Formula  Symmetry  Case  Method  Remark  Result  lab value
Mo3S5Te  P31m  with the lattice vectors of Hf3S5Te  rVV10  doubtful: a control may not isolate what it is meant to, or may not be quite as described; without LO-TO splitting  highest zone-center phonon frequency 374 cm-1  -
cupric oxide  P42/mmc  -  GGA-PBEsol  -  lowest optical phonon at the zone centre (negative if imaginary) 176.1 cm⁻¹  -
In3GaAs3Sb  Pm  -0.75% [001] uniaxial strain  PET-OMat-S (machine-learned potential)  without LO-TO splitting  highest zone-center phonon frequency 211 cm-1  -
Hf2V3Ni  R-3m  on the lattice of Ta2V3Ni  PBEsol+DMFT  -  largest lasting moment of a d shell in the paramagnet 0.227 μB; largest instantaneous moment of a d shell 1.889 μB; mass enhancement of the quasiparticles 1.226  -
ordered Mg0.5Hg0.5S  P3m1  +0.75% [1-100] uniaxial strain  GGA-PBEsol  -  lowest optical phonon at the zone centre (negative if imaginary) 23.29 cm⁻¹  -
barium titanium oxide Ba3Ti2O7  I4/mmm  -  r²SCAN  -  mean electron effective mass 0.69 m_e  -
SrNiSi  P4/nmm  -  HSE  without LO-TO splitting  highest zone-center phonon frequency 352 cm-1  -
silicon carbide  Cmmm  shear strain of +2.25% between the [010] and [100] directions  MACE-MPA-0+D3(BJ) (machine-learned potential)  doubtful: it relaxed to a cell whose proportions differ from the given one's by over 8%  energy relative to the unstrained cell 0.096 meV/atom; shear stress 0.116 GPa  -
Mo-Ir-Zn compound Mo2IrZn  P4/mmm  with the lattice vectors of Fe2IrZn  r²SCAN  -  mean distance to the nearest neighbour 2.591 Å; mean distance from the Mo site to its 12 nearest neighbours 2.640 Å  -
InGa2Sb2As  Imm2  -  GGA-PBEsol  -  volume 28 Å³/atom  -
titanium silver antimonide TiAg2Sb  P4/mmm  with the lattice vectors of TiCu2Sb  r²SCAN  -  density of states within about 0.2 eV of the Fermi level 0.425 states/eV per atom; mean Fermi velocity 4.707 10⁵ m/s; Drude plasma energy (mean over directions) 4.292 eV; Drude plasma energy (in the basal plane) 4.619 eV; Drude plasma energy (along c) 3.550 eV; resistivity times mean free path, ρλ (mean over directions) 13.84 10⁻¹⁶ Ω m²  -
ZrVRu2  P4/mmm  -  PET-OMat-S (machine-learned potential)  without LO-TO splitting  highest zone-center phonon frequency 277 cm-1  -
Ta-Ni-Al compound TaNi2Al  Fm-3m  (001) biaxial strain, ε∥ = +1%, ε⊥ = 0  v2-sregTM  -  calculated band gap 0.0 eV  unstrained TaNi2Al (Heusler, Fm-3m): band gap = 0 eV (a metal, no gap)
thallium palladium mercury fluoride Tl2PdHgF6  C2/m  -  r²SCAN  -  density 7.864 g/cm³; mean distance to the nearest neighbour 2.159 Å; lattice constant a 12.02 Å; β of the conventional cell 103.1 °; mean distance from the F site to its first shell of neighbours 2.005 Å  -
molybdenum mononitride  P63/mmc  +0.5% [0001] uniaxial strain  HSE12s  -  lowest optical phonon at the zone centre (negative if imaginary) 126.2 cm⁻¹  -
full-Heusler MnCo2Sn  -  +1.5% (001) biaxial strain  HSE  doubtful  lowest optical phonon at the zone centre (negative if imaginary) 149.3 cm⁻¹  -